{"compound": "diamond cubic Si", "space_group": "Fd-3m", "system": "interstitial N, charge 0, spin 1/2, about Cs symmetry, nucleus: Si with 4 Si at 2.33 to 2.36 Å, 3.72 Å from the atom with the most spin, mean of 2 alike", "method": "PBEsol on HSE06 geometries", "net spin on the atom (in its Voronoi cell) [electrons]": 0.029}